When Cu at the Ni position in YbNi4Cd in No. 216 (1 in 16) is calculated with DFT (r2SCAN) (remark: 4f moments left out), the near-Fermi-level density of states (DOS, window half-width ≈ 0.4 eV) is 0.849 states/eV per atom, the spin polarisation near the Fermi level is -41.55 % and the maximum spin magnetic moment on a single atom is 0.409 Bohr magnetons.
When a neutral V vacancy in Ta2V3Ni in R-3m (24-atom cell) is calculated with hybrid DFT (HSE06), the near-Fermi-level density of states (DOS, window half-width ≈ 0.4 eV) is 0.774 states/eV per atom.
We ran r2SCAN+rVV10 on Pb substituting for Si (6-fold site) in Sc2ZrNi4Si4 in Immm (1 in 16) and found that its near-Fermi-level density of states (DOS, window half-width ≈ 0.4 eV) is 0.504 states/eV per atom.
When a neutral vacant Hf site (next to 6 Te) in Hf2TaSe3Te3 in No. 156 (36-atom cell) is calculated with r2SCAN+D3(BJ), the near-Fermi-level density of states (DOS, window half-width ≈ 0.4 eV) is 0.432 states/eV per atom.
When Zr substituting for Hf in HfMoN in P4/nmm (25% Zr) is calculated with HISS, the near-Fermi-level density of states (DOS, window half-width ≈ 0.4 eV) is 0.261 states/eV per atom.
When Zn at the Cu position in V2PdCu in No. 123 (1 in 8) is calculated with DFT (r2SCAN), the near-Fermi-level density of states (DOS, window half-width ≈ 0.4 eV) is 0.961 states/eV per atom.
We ran DFT (r2SCAN) on SrMo3W3S8 in No. 1 (remark: doubtful: the cells may differ in a second way, such as a distortion that only some of them made, so their differences needn't come from the stated change) and found that its near-Fermi-level density of states (DOS, window half-width ≈ 0.4 eV) is 0.382 states/eV per atom and its ΔE_mix vs. R-3 SrMo6S8 and R-3 SrW6S8 is -13.62 meV atom⁻¹.
When a neutral Ag interstitial in Mg5RhAg in No. 123 (28-atom cell) is calculated with DFT (r2SCAN), the near-Fermi-level density of states (DOS, window half-width ≈ 0.4 eV) is 0.384 states/eV per atom.
We ran DFT (r2SCAN) on Pb at the Sb position in Ca5Sb3 in No. 193 (1 in 12) and found that its near-Fermi-level density of states (DOS, window half-width ≈ 0.4 eV) is 0.247 states/eV per atom.
When a neutral Ca interstitial in CaMgCu in No. 57 (24-atom cell) is calculated with DFT (PBEsol), the near-Fermi-level density of states (DOS, window half-width ≈ 0.4 eV) is 0.537 states/eV per atom.
We ran DFT (PBEsol) on Si at the Al position (site 1 of 2) in IrAl3 in No. 62 (1 in 24) and found that its near-Fermi-level density of states (DOS, window half-width ≈ 0.4 eV) is 0.272 states/eV per atom.
When Zn at the Al position (next to 6 Al and 6 Mn) in MnAl2 in No. 63 (1 in 24) is calculated with DFT (PBEsol) (remark: not the ground state), the near-Fermi-level density of states (DOS, window half-width ≈ 0.4 eV) is 0.541 states/eV per atom, the spin polarisation near the Fermi level is -31.39 %, the total spin moment per cell is 20.61 Bohr magnetons and the maximum spin magnetic moment on a single atom is 1.957 Bohr magnetons.